{"formula": "Ni2Cu5Zn2", "sg": "Cm", "xc": "r²SCAN", "calculated band gap [eV]": 0.0}
{"formula": "Ac2Fe2Si2C", "sg": "C2/m", "xc": "r²SCAN", "band centre from the Fermi level (filled shells, Si 3p) [eV]": -2.66, "electrons per atom (filled shells, C 2p)": 3.2, "band centre from the Fermi level (filled shells, C 2p) [eV]": -3.39}
{"formula": "C13H13O5PW", "sg": "P-1", "xc": "r2SCAN+rVV10", "electron effective mass [m_e]": 5.40}
{"formula": "Hf4PdPt3", "sg": "Pm", "xc": "r²SCAN", "elastic constant (C11) [GPa]": 276, "elastic constant (C12) [GPa]": 150, "elastic constant (C13) [GPa]": 137, "elastic constant (C22) [GPa]": 288, "elastic constant (C23) [GPa]": 164, "elastic constant (C33) [GPa]": 205}
{"formula": "Cs2Ag2CdCl6", "sg": "R-3m", "xc": "r2SCAN+rVV10", "mean Bader basin volume (Cs) [Å³]": 39.8, "mean Bader basin volume (Ag) [Å³]": 22.2, "mean Bader basin volume (Cd) [Å³]": 15.6, "mean Bader basin volume (Cl) [Å³]": 31.7}
{"formula": "K3UGe2O8", "sg": "P-3m1", "xc": "r2SCAN+U", "electron density of states mass [m_e]": 6.3, "effective density of conduction states at 300 K [per cm³]": 4e+20, "distance to the next conduction band of its spin [eV]": 0.10, "hole mass [m_e]": 25, "hole density of states mass [m_e]": 25, "effective density of valence states at 300 K [per cm³]": 3.2e+21}
{"formula": "LiAg2CuCl6", "sg": "P1", "xc": "r2SCAN+U", "largest spin moment within a sphere [μB]": 0.56}
{"formula": "RbCuFe(PO4)2", "sg": "P21/c", "xc": "r2SCAN+U", "shear modulus [GPa]": 45.6, "Young's modulus [GPa]": 116, "Poisson ratio": 0.27, "density [g/cm³]": 3.95, "hydrostatic bulk modulus [GPa]": 77.7, "universal anisotropy index": 0.58}
{"formula": "Ti3SeCl7", "sg": "P3", "xc": "r2SCAN+U+rVV10", "magnetisation [T]": 0.13}
{"formula": "LaNb2Ru2", "sg": "I4/mmm", "xc": "r²SCAN", "plasma frequency [eV]": 3.76, "rms Fermi velocity [×10⁵ m/s]": 3.93, "resistivity times mean free path [×10⁻¹⁶ Ω m²]": 14.4, "lowest plasma frequency [eV]": 3.25, "highest plasma frequency [eV]": 4.00, "resistivity times mean free path along best axis [×10⁻¹⁶ Ω m²]": 13.3}
{"formula": "K2NaMgF6", "sg": "Fm-3m", "xc": "r²SCAN", "colour CIELAB (L*)": 4, "colour CIELAB (a*)": 0.00, "colour CIELAB (b*)": -11, "colour CIELAB (C*)": 11}
{"formula": "Sc2Au4ZnGa", "sg": "R-3m", "xc": "r²SCAN", "shear modulus [GPa]": 15.5, "Young's modulus [GPa]": 44.6, "Poisson ratio": 0.44, "density [g/cm³]": 12, "hydrostatic bulk modulus [GPa]": 120, "universal anisotropy index": 2.0}
{"formula": "TaWMo2", "sg": "P4/mmm", "xc": "r²SCAN", "shear modulus [GPa]": 122, "Young's modulus [GPa]": 317, "Poisson ratio": 0.30, "density [g/cm³]": 14.3, "hydrostatic bulk modulus [GPa]": 269, "universal anisotropy index": 0.21}
{"formula": "PrSiP3", "sg": "Pna21", "xc": "r²SCAN", "electron mass (along a) [m_e]": 0.30, "electron mass (along c) [m_e]": 0.73, "electron mass (along b) [m_e]": 6.0}
{"formula": "Ca3EuN2I2", "sg": "Pm", "xc": "r²SCAN", "mean Bader basin volume (Ca) [Å³]": 13.9, "mean Bader basin volume (Eu) [Å³]": 20.4, "mean Bader basin volume (N) [Å³]": 22.2, "mean Bader basin volume (I) [Å³]": 40.2}
{"formula": "Sc4SbTe4", "sg": "C2/m", "xc": "r2SCAN+rVV10", "bulk modulus [GPa]": 51}
{"formula": "Fe2Rh5Ir2", "sg": "P-1", "xc": "r²SCAN", "states at the Fermi level [per eV per atom]": 1.05}
{"formula": "KNiVO4·H2O", "sg": "Pmn21", "xc": "r2SCAN+U", "field gradient Vzz (H) [×10²¹ V/m²]": 3.47, "field gradient's asymmetry (H)": 0.07, "quadrupole coupling size (H) [MHz]": 0.240, "highest NQR line (H) [MHz]": 0.184}
{"formula": "TlCaCrCl6", "sg": "P-31c", "xc": "r2SCAN+U+rVV10 shifted to the HSE06 gap", "refractive index at 589 nm (across c)": 1.90, "refractive index at 589 nm (along c)": 1.91}
{"formula": "Nb2VMo2", "sg": "R-3m", "xc": "r²SCAN", "mean Bader charge (Nb) [e]": 0.33, "mean Bader charge (V) [e]": 0.62, "mean Bader charge (Mo) [e]": -0.64}
{"formula": "Sc2CoCu", "sg": "P4/mmm", "xc": "r²SCAN", "reflectance (450 nm) [%]": 41, "reflectance (550 nm) [%]": 45, "reflectance (633 nm) [%]": 43, "reflectance (650 nm) [%]": 43}
{"formula": "MgTi2S4", "sg": "C2/m", "xc": "HSE", "calculated band gap [eV]": 0.8}
{"formula": "Ag4HfTe4", "sg": "I-42m", "xc": "r2SCAN+rVV10", "electron effective mass [m_e]": 0.73}
{"formula": "Cs4NaAg3F12", "sg": "I4/mmm", "xc": "r²SCAN", "distance to the next valence band of its spin [eV]": 0.24}